Formula & Symmetry & Theory & Magnetic moment [μB/atom] \\
\hline
cubic ScTiAl$_{6}$ & Fm$\bar{3}$m & DFT (r2SCAN) & 0.0 \\
rocksalt tin arsenide & - & DFT (r2SCAN) & 0.0 \\
Ba6IrPt & R3 & DFT (r2SCAN) & 0.0 \\
orthorhombic RbAl$_{3}$GeSb$_{2}$ & Ama2 & hybrid DFT (HSE06) & 0.0 \\
orthorhombic OsBeSi & Fdd2 & DFT (r2SCAN) & 0.0 \\
rhombohedral Ti$_{7}$Cd$_{3}$C$_{4}$ & R$\bar{3}$m & DFT (r2SCAN) & 0.0 \\
orthorhombic Ba$_{2}$WO$_{5}$ & Pca2$_{1}$ & DFT (r2SCAN) & 0.0 \\
tetragonal HgZn$_{2}$Be$_{7}$Te$_{10}$ & P$\bar{4}$m2 & r2SCAN+rVV10 & 0.0 \\
tetragonal LiPt$_{2}$Al$_{4}$ & P4/mmm & DFT (r2SCAN) & 0.0 \\
Y4TaN5 & C2/m & DFT (r2SCAN) & 0.0 \\
zinc-blende InAs & F-43m & HSEsol & 0.0 \\
monoclinic Lu$_{4}$HfTi$_{3}$O$_{14}$ & Cm & r2SCAN+U & 0.0 \\